HF-induced Ge-Ge bond breaking in GeHF$_{2}$-GeH$_{3}$ (a germanium cluster model) in water, microsolvated by 3 extra waters, 1 mol/L etchant, associative route; ωB97M-V/C-PCM//B3LYP-D4 (remark: this method missed its lab check; the change with temperature is unreliable; the vibrations don't confirm a saddle; ωB97M-V's barriers for Ge and SiGe are far above those from measured etch rates); log10 of the Eyring rate per bond in s⁻¹ (80 °C, 1 mol/L of etchant): -13.3
In(NMe2)3 adsorbed on bare bixbyite In2O3(111), intact molecule, surface coverage 0.56 nm^-2; rev-vdW-DF2//r2SCAN+rVV10 (remark: not checked against measurements; counts from the monomer, though the vapour can be largely dimers); adsorption energy (negative if bound): -3.27 eV
reaction cyclo[C(CH2CH3)(O)CHCHCHCHCH]* → PhEt* + O* on Mo(321), PhEt: ethylbenzene; harmonic transition-state theory on rev-vdW-DF2 (remark: this method missed its lab check on barriers); log10 of the forward rate constant in s⁻¹ (200 °C): 10.3; log10 of the forward rate constant in s⁻¹ (300 °C): 10.7; log10 of the forward rate constant in s⁻¹ (400 °C): 11.0; log10 of the backward rate constant in s⁻¹ (300 °C, per site at unit coverages): -3.4
halite-structured Al$_{0.67}$Sc$_{0.33}$N with a cation-site Mg occupancy of 6.25% and compensating nitrogen vacancies making up 2.08% of the N sublattice, fully relaxed, single Al$_{29}$Sc$_{16}$Mg$_{3}$N$_{47}$ SQS; HSE06 on r2SCAN+rVV10 geometries (remark: not checked against measurements); highest filled level relative to the wurtzite phase's (aligned at the anions): 1.04 eV; lowest empty level relative to the wurtzite phase's (aligned at the anions): 0.31 eV